First-principles data

| Formula | System | Method | Remark | Result |
|---|---|---|---|---|
| interstitial oxygen in low-density amorphous InGaZnO$_4$ (4.75 g/cm³) | mean over sites, E$_F$ = E$_c$, versus ½O$_2$ | r2SCAN | a learned potential made the glass; not checked against measurements, and a related check on crystals missed | formation energy (charge 0) 0.74 eV; formation energy (charge -2) -1.18 eV |
| Ru(10-15) with adsorbed CCC | - | RPBE//rev-vdW-DF2 | the same calculation in rev-vdW-DF2 missed its lab check | formation energy (against CH4(g) and H2(g)) 4.90 eV |
| SiF adsorbed on Mo(321) | - | r2SCAN+rVV10//rev-vdW-DF2 | the same calculation in rev-vdW-DF2 missed its lab check | formation energy (against HF(g), SiH4(g) and H2(g)) -3.18 eV |
| Rh(111) with adsorbed Rh(CH$_2$CHCCH$_2$) | - | rev-vdW-DF2 | this method missed its lab check | formation energy (against Rh(s), CH4(g) and H2(g)) 4.25 eV |
| Ir(cyclo[CCH2CH2CHCHCH2CH2CH])(EtCp) adsorbed on Ir(111) | - | RPBE//rev-vdW-DF2 | the same calculation in rev-vdW-DF2 missed its lab check | formation energy (against Ir(s), CH4(g) and H2(g)) 17.40 eV |